A-type lanthanum oxide, nearest-neighbor Hf(La)–Sr(La) pair, charge +1, spin 1/2, about C1 symmetry, nucleus: La with 7 O at 2.34 to 2.77 Å, 2.67 Å from the atom with the most spin by DD-PBE0 on HSE06 geometries (remark: a lower, rearranged state exists; the isotropic part lacks core polarization) -> isotropic ¹³⁹La hyperfine coupling a -13.8 MHz, axial ¹³⁹La hyperfine coupling b (A∥ = a + 2b) 1.53 MHz